Simulation summary

At the r²SCAN-D4/SMD//B3LYP-D4 level, Si–N bond cleavage by F⁻ in the silicon nitride cluster model Si(NH2)(OH)2-NH2 in aqueous solution (extra explicit waters: 3, etchant: 1 M, mechanism: associative) (remark: this method missed its lab check; ωB97M-V's Si-N barriers are far below those from measured etch rates) shows an effective activation Gibbs energy at 25 °C (maximum rise above the lowest preceding minimum, reactants included) of 52.3 kJ/mol and a log10 of the per-bond transition state theory rate in s⁻¹ at 25 °C in 1 M etchant of 3.6.
At the LAK + defect scattering theory level, Si-site B (BSi) in molybdenum silicide MoSi2 [I4/mmm] (remark: not checked against measurements; only the initial slope, as a whole at.% may add far less; may not be converged with the cell's size) shows an isotropic average of the dilute-limit defect resistivity per at.% of 21.3 μΩ cm per at.%.
According to ωB97M-V//r²SCAN+rVV10, Hf(NEtMe)4 adsorbed on amorphous Al2O3 with 7.2 OH per nm² (coverage 0.45 per nm², reacted: HfC12H33N4 (with H from the surface, on O)) (remark: not checked against measurements; one small patch, and a learned potential made the glass; the surface is metastable, as it has a lower form; other products may be lower) has a reactive adsorption energy from the gas (negative if exothermic) of -2.69 eV.
According to PBE0-D3(BJ)/SMD//B3LYP-D4, the aqueous cleavage of the Si-O bond of Si(OSiH3)2F-OSiH3 (a cluster model of SiO2) by water (helped by NH4⁺) (extra explicit waters: 3, etchant: 1 M, mechanism: associative) (remark: this method missed its lab check; the change with temperature is unreliable) has a log10 of the per-bond transition state theory rate in s⁻¹ at 80 °C in 1 M etchant of 1.2.
At the RPBE//r²SCAN+rVV10 level, H adsorbed on clean RuAl(110), coverage 16.0 nm⁻² (lateral cell area of 1.00 nm²) (remark: r2SCAN+rVV10 missed its lab check on level shifts; r2SCAN+rVV10's magnetism here may be an artefact) shows an electron work function of 4.80 eV and a Δφ vs. the unmodified surface of 0.22 eV.
At the r²SCAN+rVV10 level, a single Si adatom on clean tetragonal W2N(001) (β-Mo2N structure) (remark: not checked against measurements; the slab's magnetism may be an artefact; the surface is metastable, as it has a lower form) shows an energy change on adsorbing an isolated atom on the surface (negative if bound) of -6.215 eV.
At the r²SCAN+rVV10 level, Sr-Ti co-doped wurtzite GaN with 12.5% Sr and 12.5% Ti on the cation sites (cell and ions relaxed to zero stress, one Ga36Sr6Ti6N48 SQS cell, single ferroelectric domain) (remark: not checked against measurements) shows a C11 of 260 GPa, a C12 of 128 GPa, a C13 of 103 GPa, a C33 of 277 GPa and a C44 of 68 GPa.
At the PBEsol (partly with r²SCAN force constants) + T-matrix and Boltzmann transport level, O-site H (HO) in wurtzite BeO (+1 charge state, 1 × 10²⁰ defects per cm³, at 300 K within the relaxation time approximation, excluding scattering by free carriers) (remark: the same calculation in r2SCAN missed its lab check on dopants that give free carriers; the defect's scattering is probably a little low) shows a frequency below which phonons contribute 50% of κ_L of 7.5 THz and a phonon mean free path at 50% cumulative thermal conductivity of 58 nm.
At the DFT-LDA level, perovskite BiScO3 (stress-free, space group R3c, pseudocubic axes a ≤ b ≤ c) (remark: the same calculation in PBEsol on the r2SCAN+rVV10 structure missed its lab check) shows a high-frequency dielectric constant along a of 6.24, an electronic dielectric constant ε_∞ along b of 6.24 and a high-frequency dielectric constant along c of 6.24.
According to HSE06 on r²SCAN geometries, an O atom (bonded to 2 In and 2 Zn at 2.01 to 2.15 Å) in amorphous In-Ga-Zn oxide (In:Ga:Zn = 5:1:3) (defect-free, quenched sample 3) (remark: such values missed their lab check; a learned potential made the glass) has a ¹⁷O C_Q of -2.40 MHz.
At the PBEsol + Landauer transport level, O at the Σ13 (510)[001] symmetric tilt grain boundary in bcc Mo (interstitial, 1.32 solute atoms per nm²) (remark: the same calculation in r2SCAN missed its lab check on pure metals' clean boundaries; may not be converged) shows a Δγ_GB (specific resistance change from the clean GB) of 0.117 fΩ m², an AR of 0.677 fΩ m², a mean electron reflectivity of 46.2 % and a conductance per area from the Landauer formula of 0.6832 ×10¹⁵ S/m².
At the scalar-relativistic r²SCAN level, an isolated neutral He–Sc atom pair (lowest unrestricted SCF solution located) shows a net number of unpaired electrons at 0.25 Å of 3, a net number of unpaired electrons at 0.3 Å of 3, a net number of unpaired electrons at 0.35 Å of 3, a net number of unpaired electrons at 0.4 Å of 3, a net number of unpaired electrons at 0.45 Å of 3 and a net number of unpaired electrons at 0.5 Å of 3.
According to RPBE + Boltzmann transport with electron-phonon scattering, hcp Zn (remark: the same calculation in r2SCAN missed its lab check on Hall coefficients for a constant mean free path) has an ordinary R_H (B ∥ a, B → 0, 295 K) of -0.040 ×10⁻¹⁰ m³/C, an initial slope dρ_H/dB of the ordinary Hall resistivity at 295 K for B ∥ c (negative if electron-like) of 1.31 ×10⁻¹⁰ m³/C, an orientationally averaged weak-field ordinary Hall coefficient at 295 K of 0.409 ×10⁻¹⁰ m³/C and a 295 K Hall mobility calculated from directional means (phonon scattering only) of 5.1 cm²/Vs.
At the r²SCAN level, an In atom (bonded to 5 O; 3.62 Å from the defect) at interstitial H (charge -1; as H on metal; nearest metals In at 1.8 Å, In at 2.5 Å, In at 2.9 Å, In at 3.2 Å and Zn at 3.3 Å) in amorphous mixed oxide of indium, gallium and zinc in the atomic proportions 2:1:3 (remark: not checked against measurements; a learned potential made the glass; usually not the lowest form at this charge; without the cell's charged background, about 0.2 eV higher per unit of positive charge; with the core hole its sign may differ) shows an In 1s XPS binding energy shift (initial-state approximation) referenced to the mean of all In sites in the defect-free film of -0.20 eV and a ΔE_B(In 1s, initial state) with respect to the same site in the defect-free cell of -0.40 eV.
According to LAK on r²SCAN geometries, an O atom (bonded to 2 In and 1 Ga at 1.87 to 2.09 Å) in amorphous ternary oxide containing indium and gallium in a mole ratio of 1 to 1 (sample 3, generated by quenching, no defect introduced) (remark: such values missed their lab check; a learned potential made the glass) has a ¹⁷O C_Q of 2.85 MHz.
At the optB88-vdW//rev-vdW-DF2 level, the reaction Al(CH3)2Cl* + TiCl4* → Al(CH3)2Cl2* + TiCl3* on Al-terminated Al3Ti(110) (remark: this method puts whole depositions too far uphill; an adsorbate has partly split) shows a reaction energy E_rxn, non-interacting separate adsorbates of 0.15 eV.
According to rev-vdW-DF2, AlI3 on Al/Co-terminated CoAl(110) (remark: an adsorbate has partly split) has a nearest surface Co distance from adsorbate Al of 2.35 Å, a shortest adsorbate-surface Al-Al bond length of 2.82 Å, a nearest surface Co distance from adsorbate I of 2.54 Å, a nearest surface Al distance from adsorbate I of 3.06 Å and a longest intra-adsorbate Al-I bond length of 3.16 Å.
At the ωB97M-V//PBE0-D3(BJ) level, the gas-phase reaction BiH2(OEt) → BiH + EtOH (remark: not checked against measurements; spin-orbit coupling is treated only roughly) shows a ΔH_298K for the reaction of 0.9 kJ/mol, a ΔG (298 K, 1 bar) of -40 kJ/mol, a ΔG (500 K, 1 bar) of -69 kJ/mol and a ΔG (700 K, 1 bar) of -97 kJ/mol.
At the GGA-PBEsol level, P migration by the interstitial mechanism in HfZrO4 [Pc] (an ordered alloy, path: the lowest for long-range travel along one line, charge -1) (remark: a rival form or path lies close; not checked against measurements) shows a lowest eigenvalue of the saddle-point elastic dipole tensor relative to the orientation-averaged ground state (positive for lattice expansion) of -9.9 eV, a second-largest eigenvalue of the migration dipole tensor P_sad − ⟨P_gs⟩, ground state averaged over its orientations, positive sign for dilation of 0.8 eV and a largest principal value of the saddle-point elastic dipole tensor relative to the orientationally averaged ground-state dipole tensor (positive for lattice expansion) of 18.9 eV.
According to RPBE//rev-vdW-DF2, Rh(211) slab with an AlCl adsorbate layer (simulation cell of 1.07 nm² in the surface plane) (remark: not checked against measurements; at best metastable in rev-vdW-DF2) has an adsorption energy per adsorbate averaged over the adlayer, 5.6 per square nanometre, negative if bound of -3.18 eV and an adsorption energy per adsorbate averaged over the adlayer, 14.1 per square nanometre, negative if bound of -2.23 eV.
According to r²SCAN+rVV10, the reaction N(surface) + 3 HCl(g) → 3 Cl(surface) + NH3(g) on initially bare AlN(10-10), after replacing 2.2 N per nm² by 3 Cl each (0.93 nm² cell) (remark: not checked against measurements) has an average reaction energy from zero to this coverage of -5.14 eV and a mean differential reaction energy over the coverage step from 1.1 per nm² to this coverage of -4.82 eV.
According to DFT-LDA, polar orthorhombic (Pca21) ZrO2 with Al on 3.12% of the cation sites and F on 1.56% of the anion sites (stress-free, one quasi-random Zr31AlO63F cell, uniform polarization reversal with the polar and spacer layers swapping roles) (remark: not checked against measurements) has an energy difference between the reversed and initial states at fixed dopant positions of 15.9 meV per formula unit and a spontaneous polarization P_s (half the switched charge along c) of 52.6 μC/cm².
According to transition-state theory on r²SCAN+rVV10, the ligand transfer F* + SiCl2(CH3)2 → Cl* + SiFCl(CH3)2, which hands Cl to the added Hf atom (originally bonded to 6 F) on HfF4(100) with an extra HfF4 formula unit (lateral cell area of 1.52 nm²) (remark: this method missed its lab check on barriers) has a common logarithm of the reaction frequency per free site in s⁻¹ at 150 °C, gas supplied at 1 Torr of -0.7, a common logarithm of the reaction frequency per free site in s⁻¹ at 250 °C, gas supplied at 1 Torr of -0.6, a common logarithm of the reaction frequency per free site in s⁻¹ at 350 °C, gas supplied at 1 Torr of -0.5, a log10 of the rate constant (s⁻¹) from the adsorbed state at 150 °C of 4.3, a log10 of the rate constant (s⁻¹) from the adsorbed state at 250 °C of 5.7 and a log10 of the rate constant (s⁻¹) from the adsorbed state at 350 °C of 6.7.
According to PBE0-D3(BJ)//ωB97X-D3(BJ), the gas-phase ion-pair formation e⁻ + Ta(NtBu)H3 → Ta(NtBu)H2⁺ + H⁻ + e⁻ (remark: not checked against measurements) has a thermodynamic threshold (T = 0 K) of 9.64 eV.
According to HSE, N-site P complexed with a native N interstitial (P_N–N_i) in wurtzite GaN [P63mc] (lowest-energy configuration for each charge state) (remark: not checked against measurements) has a lowest eigenvalue of the elastic dipole tensor in charge state -1, with the Fermi level at the VBM (positive for lattice expansion) of 26.0 eV, a median eigenvalue of P_ij for q = -1 and E_F = E_v (positive = lattice expansion) of 27.3 eV and a highest principal component of the elastic dipole tensor, P_max (charge state -1, Fermi level at the valence band maximum, positive for expansion of the host) of 31.0 eV.
At the transition-state theory on r²SCAN+rVV10 level, (cyclopentadienyl)tris(dimethylamido)hafnium adsorbed on a full inhibitor layer of trimethoxy(propyl)silane (bound by Si(nPr)(OMe)3 + H* → SiC5H13O2* + CH4O; 2.8 per nm²), less one molecule per cell, on amorphous SiO2 film surface with an areal OH density of 4.1/nm² (lateral cell area: 1.45 nm²) (remark: not checked against measurements; one patch of a glass that a learned potential made; the adsorbed precursor has a lower state, perhaps behind a barrier; the slab has a lower form; with estimated vibrations) shows an Arrhenius E_a for molecular desorption at 250 °C of 0.81 eV, a base-10 logarithm of the Arrhenius A factor for non-dissociative desorption in s⁻¹ at 250 °C of 19.1, a lg(k_des/s⁻¹), molecular desorption, T = 150 °C of 9.4, a lg(k_des/s⁻¹), molecular desorption, T = 250 °C of 11.3 and a lg(k_des/s⁻¹), molecular desorption, T = 350 °C of 12.5.
According to CCSD(T)//PBE0-D3(BJ), the gas-phase reaction InH2(tBu) → InH3 + Me2C=CH2 (remark: not checked against measurements) has an enthalpy of activation at 298 K (one step) of 150.5 kJ/mol.
According to r²SCAN molecular dynamics, the recoil ejection of Si(OH) from the surface of Si(100)-(2×1), with one OH and one H on each dimer, and every OH on the same side of the row (8.674 eV center-of-mass recoil of Si(OH) along the outward normal, with its Si atom 2.04 Å below the highest atom and 3 Si-Si bonds to the substrate, cell area 1.18 nm², T = 0 K, one trajectory) has a backward pull on the Si(OH) unit 101.46 fs into the trajectory of 0.67 eV/Å and a backward pull on the Si(OH) unit 127.64 fs into the trajectory of 0.48 eV/Å.
At the HSE level, interstitial H near the interfaces of the Si(001)/SiO2/Hf0.5Zr0.5O2 stack (4.8 Å into the amorphous Hf0.5Zr0.5O2 from interface 2, the first interface of SiO2 with Hf0.5Zr0.5O2, bonded to 1 O at charge +1, bonded to 1 Hf + 2 Zr at charge -1) (remark: one site in one model) shows a M_tot (spin) for charge state +1 of 0.00 Bohr magnetons, a shortest bond length of the H atom, to O, charge state +1 of 0.979 Å and an intrinsic atomic orbital (IAO) partial charge of H in charge state +1 of 0.38 e.
According to ωB97M-V/SMD//B3LYP-D4, the cleavage of the Ta-N bond by aqueous F⁻ in the TaO(OH)2-NHTaO(OH)2 cluster model of an oxidized Ta nitride surface (3 additional explicit water molecules, 1 M etchant, pathway in which the metal first binds the incoming group) (remark: this method missed its lab check; the metal has fewer neighbors than in many solids, so may react far more easily than its film; the metal may hold too few waters; ωB97M-V's barriers on metals are below measured ones; forms with a further bridge, which can be much lower, were left out) has an effective activation Gibbs energy at 25 °C (maximum rise above the lowest preceding minimum, reactants included) of 49.6 kJ/mol and a log10 of the per-bond transition state theory rate in s⁻¹ at 25 °C in 1 M etchant of 4.1.
At the PBE0-D3(BJ)//ωB97X-D3(BJ) level, the gas-phase dissociation FeCpEt(CO) → FeCpEt + CO (remark: not checked against measurements; a ground state's spin is unsure) shows a BDE(0 K) of 0.73 eV.
According to r²SCAN+rVV10, B-site In (InB) in hexagonal BN has a d_min(In–N), q = +1 of 1.98 Å, an In dopant offset from the lattice site at q = +1 of 1.27 Å, a d_min(In–N), q = 0 of 1.99 Å, an In dopant offset from the lattice site at q = 0 of 1.27 Å, a d_min(In–N), q = -1 of 2.04 Å and an In dopant offset from the lattice site at q = -1 of 1.03 Å.